Calculated properties

[PBEsol] O2 Sr1 Zn1 (#62), under 8 GPa pressure (remark: without LO-TO splitting): highest zone-center phonon = 605 cm-1
[PET-OMat-S (machine-learned potential)] Cd6 S1 Se4 Te1 (#8) (remark: without LO-TO splitting): highest zone-center phonon = 244 cm-1
[EAM (force field)] Ag2 Au1 Co1 (#160), in the PtAuAg₂ lattice (remark: without LO-TO splitting): highest zone-center phonon = 200 cm-1
[PBEsol] Ga4AlSb3As2 (Imm2) (remark: without LO-TO splitting): highest zone-center phonon = 319 cm-1
[PBEsol] Cs1 F6 K1 Zr1 (#149), -3% (10-10) biaxial strain (remark: without LO-TO splitting): highest zone-center phonon = 563 cm-1
[r2SCAN] O6 Pd2 Ra1 Sr1 (#156) (remark: without LO-TO splitting): highest zone-center phonon = 617 cm-1
[HSE06] ordered Mg₀.₂₅Zn₀.₇₅S₀.₅Te₀.₅ (#5), uniaxial strain ∥ [100]: -1.6% (remark: without LO-TO splitting): highest zone-center phonon = 345 cm-1
[r2SCAN] inverse Heusler Mn₂RuSn, -1.5% (111) biaxial strain (remark: without LO-TO splitting): highest zone-center phonon = 253 cm-1